Crystal; Space group; System; Method; Result
LiCeCu2P2(11-20) surface; P-3m1; 4.0 Å film; PBEsol+SOC; "average DOS within approximately ±0.2 eV of the Fermi level 1.512 states/eV per atom; maximum atom-resolved spin moment 0.777 Bohr magnetons; largest orbital moment magnitude on any atom 0.581 Bohr magnetons"
CaAgGe2; -; slab model of the (010) surface, about 8 Å thick (on the ordered crystal's own axes), with Cu for the outermost Ag; DFT-PBEsol; average DOS within approximately ±0.2 eV of the Fermi level 0.518 states/eV per atom